DFT results

orthorhombic SrInAl (space group #46) / r²SCAN / ε2^inter(3 eV): 17 / ε2^inter(5 eV): 3.5
hexagonal Y3PtGa3Sn2 (space group #189) / r²SCAN / ε2^inter(0.5 eV): 30 / ε2^inter(0.75 eV): 19 / ε2^inter(1 eV): 14 / ε2^inter(1.25 eV): 18 / ε2^inter(1.5 eV): 25 / ε2^inter(2 eV): 25
HfTiAs (space group I4/mmm) / r²SCAN / ε2^inter(3 eV): 14 / ε2^inter(5 eV): 11
tetragonal Sr2PtGa7 (space group #115) / r²SCAN / ε2^inter(3 eV): 14 / ε2^inter(5 eV): 6.6
Ca2MgPt2Sn3 (space group Cm) / r²SCAN / ε2^inter(0.5 eV): 41 / ε2^inter(0.75 eV): 33 / ε2^inter(1 eV): 28 / ε2^inter(1.25 eV): 20 / ε2^inter(1.5 eV): 19 / ε2^inter(2 eV): 17
Sc2TiAuO (space group P4/mmm) / r²SCAN / ε2^inter(0.5 eV): 37 / ε2^inter(0.75 eV): 32 / ε2^inter(1 eV): 25 / ε2^inter(1.25 eV): 21 / ε2^inter(1.5 eV): 20 / ε2^inter(2 eV): 21
tetragonal TaAu5 (space group #123) / r²SCAN / ε2^inter(0.5 eV): 71 / ε2^inter(0.75 eV): 63 / ε2^inter(1 eV): 45 / ε2^inter(1.25 eV): 31 / ε2^inter(1.5 eV): 24 / ε2^inter(2 eV): 11
rhombohedral La2TaIr3 (space group #166) / r²SCAN / ε2^inter(3 eV): 16 / ε2^inter(5 eV): 12